Simulation summary

H atom adsorbed on Mo(110) at an O precoverage of 10.7 nm⁻² (1.12 nm² cell) was studied in RPBE//rev-vdW-DF2 (remark: the same calculation in rev-vdW-DF2 missed its lab check on clean surfaces; the layer rearranges into a lower form than its reference; the layer has a lower arrangement that the search missed), where its formation energy referenced to gas-phase H2 equals -0.31 eV and its weakening of adsorption relative to the clean surface (positive if weaker) equals 0.27 eV. cyclo[CCHCCHCH] adsorbed on N-terminated ε-TaN(10-11) was studied in RPBE//rev-vdW-DF2 (remark: the same calculation in rev-vdW-DF2 missed its lab check), where its energy of formation from CH4(g) and H2(g) equals 6.79 eV. CH3CH2CH2CH2 adsorbed on the ScSi (010) face terminated by scandium and silicon (c axis shortest, b axis longest) was studied in RPBE//rev-vdW-DF2 (remark: the same calculation in rev-vdW-DF2 missed its lab check), where its energy of formation from CH4(g) and H2(g) equals 2.90 eV. RuO3(OH) adsorbed on Al-terminated RuAl(100) was studied in rev-vdW-DF2 (remark: this method missed its lab check), where its reaction energy of formation from solid ruthenium, gaseous H2O and gaseous H2 equals -1.91 eV. an O vacancy holding one H in amorphous Ga-Zn oxide (Ga:Zn = 1:2) (mean over 7 sites with 1 Ga + 3 Zn around the site, Fermi level at the conduction band minimum, against ½O2 and ½H2) was studied in hybrid DFT (HSE06) (remark: a learned potential made the glass; not checked against measurements; some of its traps are shallow in r2SCAN, and may ionise in a larger cell), where its formation energy in charge state -1 equals 4.08 eV. the CHNH/Ru(10-11) adsorption system was studied in rev-vdW-DF2 (remark: this method missed its lab check), where its E_f [CH4(g)/NH3(g)/H2(g) reference] equals 0.11 eV. CH2CHC on Mo/N-terminated β-Mo2N(001) was studied in RPBE//rev-vdW-DF2 (remark: the same calculation in rev-vdW-DF2 missed its lab check; the program warned about an electronic state), where its energy of formation from CH4(g) and H2(g) equals 3.30 eV. the C interstitial near the SiO2/4H-SiC(11-20) interface (0.9 Å into the amorphous SiO2 from interface 1, bonded to 1 C + 2 Si at charge +2, bonded to 1 C + 2 Si at charge -2, Fermi level at the VBM of 4H-SiC, against graphite) was studied in HISS (remark: one site in one model; not checked against measurements), where its defect formation energy in charge state +1 equals 2.97 eV.